According to HSE06, the (100) face of BaBi2S4 (space group Cmcm, No. 63) (BaBi2S4 termination above BaBi2S4, from the bulk band edges) has a CBM depth below vacuum of 3.8 eV.
According to HSE06, the (11-23) face of huntite-type SmFe3(BO3)4 (O termination above 2 O, O and Sm, from the bulk band edges) (remark: 4f levels left out) has a CBM depth below vacuum of 4.1 eV.
According to r²SCAN, the (010) surface of BaNb2O6 (space group Pmma) (ending in half a plane of BaO2 over Nb2O4, from the bulk band edges) has a CBM depth below vacuum of 3.3 eV.
At the HSE06 level, the (100) surface of YSeF (space group P21/m) (ending in F over Y, from the bulk band edges) shows a CBM depth below vacuum of 3.1 eV.
At the HSE06 level, the (0001) surface of BiAsSe3 (space group R3m) (ending in Se over Bi, from the bulk band edges) shows a CBM depth below vacuum of 5.0 eV.
According to HSE06, the (101) face of YCu2O4 (space group I41/a, No. 88) (O termination above YO, from the bulk band edges) has a CBM depth below vacuum of 4.4 eV.
At the r2SCAN+rVV10 level, the (001) face of Cs4MnAs2S8 (space group P-1, No. 2) (Cs termination above MnS, from the bulk band edges) shows a CBM depth below vacuum of 2.1 eV.
According to HSE06, the (011) face of Pb6O4(BO3)(NO3) (space group Pmmn, No. 59) (O termination above O, from the bulk band edges) has a CBM depth below vacuum of 3.1 eV.